With LDA, we obtain for a neutral C interstitial defect in Sc3Se (space group P1) (supercell of 32 atoms) an electronic density of states near the Fermi level (within about 0.4 eV) of 1.129 states/eV per atom.
Calculations on Ni4BaO8 (space group R-3m) with PBEsol yield an electronic density of states near the Fermi level (within about 0.4 eV) of 0.662 states/eV per atom, a spin polarization near the Fermi level of 54.20 % and a maximum local spin moment of 0.719 μ_B.
With r2SCAN, we obtain for the (100) surface of V9W (space group P21/m) (14.0 Å film) a mean NN distance of 2.434 Å, a vertical distance between the film's topmost and bottommost nuclei of 12.91 Å and a shortest interatomic distance d_min of 2.184 Å.
Calculations on AgRuZrSc (space group P4mm) with PET-OMat-S (machine-learned potential) yield a lowest zone-centre optic mode frequency (negative when imaginary) of 93.59 1/cm.
With r2SCAN+rVV10, we obtain for S incorporated on the N sublattice (site 4 of 6) in W4VTiN6 (space group Pm) (1 out of 12) a substitutional energy of 2.75 eV.
Calculations on the (100) surface of Pb3SeTe2 (space group Pmmn) (4.5 Å film) with LDA (remark: doubtful: it includes the strain energy of another functional's geometry) yield a specific surface energy of 0.38 J/m2.
With r2SCAN+D3(BJ), we obtain for HfTiSnS6 (space group R3) a lowest zone-centre optic mode frequency (negative when imaginary) of 39.97 1/cm.
Calculations on a (0001)-oriented Ni3Cu2Ge2 surface (space group R-3m) (12.3 Å thick) with r2SCAN yield an electronic density of states near the Fermi level (within about 0.2 eV) of 0.404 states/eV per atom.
With HSE06, we obtain for a (0 0 1)-oriented K2TeBr4I2 surface (space group C2/m) (6.4 Å thick) an IP of 6.46 eV.
Calculations on Te incorporated on the P sublattice (9-fold site) in Pd2P (space group Cmc2_1) (Te doping level: 12.5%) with HSE06 yield an electronic density of states near the Fermi level (within about 0.4 eV) of 0.244 states/eV per atom.
With PBEsol, we obtain for In substituting for Zn (site 3 of 4) in Zn6SSe5 (space group Pmm2) (1 in 24) a substitutional energy of 1.53 eV.
Calculations on a (0 1 0)-oriented Ga5P3As2 surface (space group Cm) (5.9 Å thick) with r2SCAN yield a specific surface energy of 0.87 J/m2.